Formula; Symmetry; Case; Method; Remark; Result
monoclinic Ti2CrMn2Fe; C2/m, No. 12; on the lattice of Zr2CrMn2Fe; r2SCAN+rVV10; doubtful; "density of states within about 0.2 eV of the Fermi level 0.919 states/eV per atom; spin polarisation near the Fermi level -21.82 %; largest spin moment on one atom 3.338 μB"
BaNi3O4; Cmmm; on the lattice of BaCu3O4; r²SCAN; doubtful: the run may have ended in a false, metastable or unconverged electronic or spin state; "density of states within about 0.2 eV of the Fermi level 0.466 states/eV per atom; spin polarisation near the Fermi level -99.69 %"
trigonal ZrTiPtSe6; P3m1, No. 156; -; LDA; -; density of states within about 0.2 eV of the Fermi level 0.238 states/eV per atom
tetragonal germanium phosphide (GeP); I4mm, No. 107; on the lattice of SnP; PBEsol; -; "density of states within about 0.2 eV of the Fermi level 0.310 states/eV per atom; mean Fermi velocity 11.17 10⁵ m/s"